Simulation summary

DFT-r2SCAN predicts that the magnesium beryllium phosphide MgBe2P2 (space group P-3m1) has a bulk/shear modulus ratio of 1.46, a speed of longitudinal sound waves of 8.60 km/s, a transverse elastic wave velocity vt of 5.15 km/s, an average elastic wave velocity vm of 5.70 km/s, a Debye temperature of 700 K and a minimum lattice thermal conductivity of 1.8 W/(m K).
DFT-r2SCAN predicts that Mg2GaPN4 (space group Pmn2_1) has a me* along a of 0.24 m_e, an electron effective mass along b of 0.38 m_e and an electron effective mass along c of 0.45 m_e.